r2SCAN shifted to the HSE06 gap gives KRhPbH6 (F-43m, cubic) an optical absorption edge at 10 μm⁻¹ (direct transitions only) of 4.06 eV, a direct absorption coefficient at 589 nm of 0.00 per μm and an ideal PCE at 0.5 μm absorber thickness (direct transitions only) of 3.5 %.